| crystal | case | method | remark | IIR per cell (E ⊥ surface) [km/mol] |
|---|---|---|---|---|
| OH-terminated α-cristobalite SiO2(101) with 4.9 single Si-OH groups per nm² | band of the rock of CH3 bonded to N (mixed with the antisymmetric deformation of CH3 bonded to N; the highest in wavenumber of 5 such; one mode per cell) at the reacting site after the step O-H* + SiMe2(NMe2)2 → O-SiMe(NMe2)2* + CH4, cell area 1.6 nm² | DFT (PBEsol) | not checked against measurements; the product may have lower forms | 3.7 |
| Si(100)-(2×1)-H phase with all dimers doubly occupied as H–Si–Si–H | band of the rock of CH3 bonded to C (mixed with the rock of CH2 bonded to C and N; the highest in wavenumber of 4 such; one mode per cell) at the reacting site after the step Si-H* + Hf(NEtMe)4 → Si-Hf(NEtMe)3* + HNEtMe, cell area 1.2 nm² | rev-vdW-DF2 | not checked against measurements; the product may have lower forms | 1.7 |